First-principles data

CuAgSiSe3 (space group P1) | r2SCAN | computed band gap: 0.00 eV